Ga1 Ge2 Tm2 in #127; r2SCAN; volume per atom: 20.6 A^3/atom